A (10-10) film of Cs2LaAgI6 (about 7 Å thick) was studied in DFT-r2SCAN, where its theoretical lowest direct bandgap equals 3.136 eV.
The (100) surface of Ba2Sr2P2O [I4/mmm] (12.1 Å film) was studied in DFT-HSE06, where its theoretical lowest direct bandgap equals 0.382 eV.
The (010) surface of Ca2ScSbO6 [P21/c] (11.3 Å film) was studied in DFT-HSE06, where its theoretical lowest direct bandgap equals 4.067 eV.
A (11-20) slab of Li2KAsBr6 [R-3, rhombohedral] (10.0 Å thick film) was studied in HSEsol, where its theoretical lowest direct bandgap equals 3.388 eV.
The (001) surface of RbLiBr2 [Immm] (7.7 Å film) was studied in HSE12s, where its theoretical lowest direct bandgap equals 5.032 eV.
A (001) slab of Ag2Se [Pnma, orthorhombic] (13.8 Å thick film) was studied in HISS, where its theoretical lowest direct bandgap equals 0.588 eV. In experiments on bulk Ag2Se (orthorhombic, P212121), the band gap is 0.15 eV.
The (010) surface of Y2Se3 [C2/c] (12.0 Å film) was studied in DFT-HSE06, where its theoretical lowest direct bandgap equals 2.797 eV.
Within DFT-HSE06, a (010) slab of ordered Mg0.5Cd0.5Se [Cm, monoclinic] (8.5 Å thick film) is found to have a theoretical lowest direct bandgap of 2.936 eV.
A (010) slab of Sc2Se3 [P21/m, monoclinic] (7.6 Å thick film) was studied in HSE03, where its theoretical lowest direct bandgap equals 2.228 eV. Experimentally, bulk Sc2Se3 (Fddd) has a band gap of 2.13 eV.
A (001) slab of MgK2H4 [I4/mmm, tetragonal] (20.1 Å thick film) was studied in LAK, where its theoretical lowest direct bandgap equals 3.447 eV.
Within HISS+SOC, In4PAsSb2 [P3m1, trigonal] is found to have a theoretical lowest direct bandgap of 0.163 eV.
Within sX-LDA, a (100) slab of AgIBr2 [C2/m, monoclinic] (7.4 Å thick film) is found to have a theoretical lowest direct bandgap of 1.462 eV.